Formula	measured	Theory	Remark	Result
In0.3125Ga0.6875As0.75Sb0.25/InGaAs (87.5% In) heterojunction, strained to InP (001)	-	HSE06 + SOC	-	conduction-band offset (In0.875Ga0.125As minus In0.3125Ga0.6875As0.75Sb0.25) -0.285 eV; valence-band offset (In0.3125Ga0.6875As0.75Sb0.25 minus In0.875Ga0.125As) 0.160 eV; calculated band gap of In0.3125Ga0.6875As0.75Sb0.25 0.495 eV; calculated band gap of In0.875Ga0.125As 0.369 eV
Al0.9375Ga0.0625As0.5625P0.4375/GaAs heterojunction, strained to GaAs (001)	-	HSE06 + SOC	-	conduction-band offset (GaAs minus Al0.9375Ga0.0625As0.5625P0.4375) 0.0848 eV; valence-band offset (Al0.9375Ga0.0625As0.5625P0.4375 minus GaAs) -0.695 eV; calculated band gap of Al0.9375Ga0.0625As0.5625P0.4375 1.91 eV; calculated band gap of GaAs 1.30 eV
AlGaN (50% Al)/InAlN (18.75% In) heterojunction, strained to GaN (10−10)	-	HSE06 + SOC	-	conduction-band offset (In0.1875Al0.8125N minus Al0.5Ga0.5N) -0.268 eV; calculated band gap of Al0.5Ga0.5N 3.98 eV
Ge/Si heterojunction, strained to Ge (001)	the interface of Si with Ge: conduction band offset = 0.23 eV (in size, 298 K, n-Ge on p-Si heterojunction, capacitance-voltage), valence band offset = 0.2 eV (Ge's edge is the higher, (111) face, probably less accurate; Ge vacuum-deposited on cleaved Si(111) 2x1, UPS)	HSE06 + SOC	-	conduction-band offset (Si minus Ge) -0.769 eV; valence-band offset (Ge minus Si) 0.522 eV; calculated band gap of Ge 0.716 eV; calculated band gap of Si 0.469 eV
SiGe (18.75% Ge)/SiGe (62.5% Ge) heterojunction, strained to Si (110)	-	HSE06 + SOC	-	conduction-band offset (Si0.375Ge0.625 minus Si0.8125Ge0.1875) 0.0906 eV; valence-band offset (Si0.8125Ge0.1875 minus Si0.375Ge0.625) -0.470 eV; calculated band gap of Si0.8125Ge0.1875 0.955 eV; calculated band gap of Si0.375Ge0.625 0.575 eV
InGaP (81.25% In)/In0.6875Al0.3125As0.875P0.125 heterojunction, strained to In0.625Al0.375As (001)	-	HSE06 + SOC	-	conduction-band offset (In0.6875Al0.3125As0.875P0.125 minus In0.8125Ga0.1875P) -0.0437 eV; valence-band offset (In0.8125Ga0.1875P minus In0.6875Al0.3125As0.875P0.125) -0.132 eV; calculated band gap of In0.8125Ga0.1875P 1.28 eV; calculated band gap of In0.6875Al0.3125As0.875P0.125 1.10 eV
Ge/In0.4375Ga0.5625As0.5P0.5 heterojunction, strained to Ge (110)	-	HSE06 + SOC	this method failed a lab check: barrier for electrons	conduction-band offset (In0.4375Ga0.5625As0.5P0.5 minus Ge) 0.0167 eV
In0.25Al0.6875Ga0.0625As/ZnSeTe (25% Te) heterojunction, strained to ZnSe0.75Te0.25 (110)	-	HSE06 + SOC	this method failed a lab check: barrier for electrons	conduction-band offset (ZnSe0.75Te0.25 minus In0.25Al0.6875Ga0.0625As) -0.260 eV
β-Al0.25In0.25Ga1.5O3/β-(Al0.25Ga0.75)2O3 heterojunction, strained to β-(Al0.25Ga0.75)2O3 (001)	-	a dielectric-dependent hybrid + SOC	-	conduction-band offset (β-(Al0.25Ga0.75)2O3 minus β-Al0.25In0.25Ga1.5O3) 0.396 eV; calculated band gap of β-Al0.25In0.25Ga1.5O3 5.11 eV; calculated band gap of β-(Al0.25Ga0.75)2O3 5.55 eV
InAs0.75P0.0625Sb0.1875/ZnTe heterojunction, strained to ZnTe (110)	-	HSE06 + SOC	this method failed a lab check: barrier for electrons	conduction-band offset (ZnTe minus InAs0.75P0.0625Sb0.1875) 1.46 eV
GaP/In0.3125Al0.6875P on Al0.25Ga0.75P(001)	-	HSE06 + SOC	-	conduction-band offset (In0.3125Al0.6875P minus GaP) -0.431 eV; valence-band offset (GaP minus In0.3125Al0.6875P) 0.226 eV; calculated band gap of GaP 2.20 eV; calculated band gap of In0.3125Al0.6875P 2.00 eV
In0.4375Al0.5625As0.875Sb0.125/InAlAs (43.75% In) heterojunction, strained to InP (001)	-	HSE06 + SOC	-	conduction-band offset (In0.4375Al0.5625As minus In0.4375Al0.5625As0.875Sb0.125) 0.0120 eV; valence-band offset (In0.4375Al0.5625As0.875Sb0.125 minus In0.4375Al0.5625As) 0.188 eV; calculated band gap of In0.4375Al0.5625As0.875Sb0.125 1.33 eV; calculated band gap of In0.4375Al0.5625As 1.53 eV